First-principles data

## Li2TaNbO6 (space group R3)
HSE06 results
remark: doubtful: it includes the strain energy of another functional's geometry
enthalpy of mixing ΔH_mix from the R3c end members LiNbO3 and LiTaO3: 2.469 meV/atom

## Li4Ta3NbO12 (space group R3)
optB88-vdW results
remark: doubtful: it includes the strain energy of another functional's geometry
enthalpy of mixing ΔH_mix from the R3c end members LiNbO3 and LiTaO3: 0.932 meV/atom